First-principles data

r2SCAN gives Hf$_3$Pd$_2$AuAl$_3$ (P-62m) an absorption of a small sphere in water (400 to 700 nm) of 14 μm²/μm³ and an absorption of a small sphere in water (700 to 1350 nm) of 3.9 μm²/μm³. r2SCAN predicts that Co$_2$Si$_3$P (P-4m2) has an absorption of a small sphere in water (400 to 700 nm) of 13 μm²/μm³ and an absorption of a small sphere in water (700 to 1350 nm) of 12 μm²/μm³. r2SCAN predicts that TaFe2Ru (P4mm) has an absorption of a small sphere in water (400 to 700 nm) of 9.7 μm²/μm³ and an absorption of a small sphere in water (700 to 1350 nm) of 3.1 μm²/μm³. r2SCAN gives Ca$_3$Ni$_2$ (R-3) an absorption of a small sphere in water (400 to 700 nm) of 24 μm²/μm³ and an absorption of a small sphere in water (700 to 1350 nm) of 6.8 μm²/μm³. r2SCAN gives Zr4AuC2P (P-6m2) an absorption of a small sphere in water (400 to 700 nm) of 14 μm²/μm³ and an absorption of a small sphere in water (700 to 1350 nm) of 6.5 μm²/μm³. r2SCAN gives Nb$_3$AsN (Cmcm) an absorption of a small sphere in water (400 to 700 nm) of 13 μm²/μm³ and an absorption of a small sphere in water (700 to 1350 nm) of 4.2 μm²/μm³. r2SCAN predicts that CaCu$_3$Zn$_2$ (P6/mmm) has an absorption of a small sphere in water (400 to 700 nm) of 30 μm²/μm³ and an absorption of a small sphere in water (700 to 1350 nm) of 2.3 μm²/μm³. r2SCAN predicts that BaAgGe (Pmma) has an absorption of a small sphere in water (400 to 700 nm) of 16 μm²/μm³ and an absorption of a small sphere in water (700 to 1350 nm) of 9.1 μm²/μm³.